## ordered CuSn0.125Ge0.875ON [Cm]
r2SCANh results
volume: 14 Å³/atom

## AgSc2Zr [Fm-3m]
r2SCAN results
bulk modulus B: 73 GPa

## NiAs-type PV, spin-restricted
r2SCAN results
bulk modulus B: 177 GPa

## Ir4Tl9Y11 [Cmmm], (110) facet
r2SCAN results
surface formation energy: 0.9 J/m²

## Fe11Co5 [P4/mmm], (211) surface
r2SCAN results
surface formation energy: 2.9 J/m²

## CsCl-type AlOs, (100) facet
r2SCAN results
surface formation energy: 2.9 J/m²

## FeS6Ta3 [P6322]
r2SCAN+U results
total magnetic moment per atom: 0.4 μ_B/atom

## cubic perovskite O3SrZr
DD-r2SCANH with spin-orbit coupling results
calculated electronic band gap: 5.9 eV

## SrAl2 [Imma], (011) surface
r2SCAN results
remark: on (011), next to Al and Sr
r2SCAN activation energy for dissociation of adsorbed N2: 0.30 eV
r2SCAN E_act for surface dissociation of N2 (gas-phase initial state): 0.35 eV

## Pt12Si5 [I4/m]
r2SCAN results
total magnetic moment per atom: 0.0 μ_B/atom

## CoSn6Y2 [Cmmm], compare: mixture
RPBE against the same mixture relaxed again results
RPBE formation energy with respect to the mixture of competing phases: -3 meV per atom

## Al16CaHf15Ti16 [P-3m1]
r2SCAN results
ΔH_f: -0.3 eV/atom